DFT results

C2H5* on Si-terminated TiSi(210) (cell axes b < c < a)
functional: optB88-vdW//rev-vdW-DF2
remark: the same calculation in rev-vdW-DF2 missed its lab check
formation energy (against CH4(g) and H2(g)): 1.04 eV

O_i in a-In-Ga-Zn-O (In:Ga:Zn = 1:1:2), site that forms a peroxide in charge state 0, with one O bonded to Ga at 1.94 Å and Zn at 1.98 and 2.24 Å and the other to Zn at 2.09 and 2.22 Å, EF at the CBM, referenced to ½O2
functional: DD-PBE0
remark: a learned potential made the glass; not checked against measurements, and a related check on crystals missed; one site in one model
formation energy (charge 0): 0.85 eV
formation energy (charge -2): -2.22 eV